| crystal | space group | functional | average Fe-site bond length (6 nearest neighbors) [Å] |
|---|---|---|---|
| Mg5FeS6 | C2/m | r2SCAN | 2.553 |
| WFeSe$_4$ | P2/c | PBEsol | 2.342 |
| FeCo$_3$Se$_4$S$_4$ | C2/m | r2SCAN+rVV10 | 2.328 |
| Ti$_2$FeTe$_4$ | C2/m | r2SCAN | 2.616 |
| FeRh$_2$Se$_6$ | C2/m | PBEsol | 2.365 |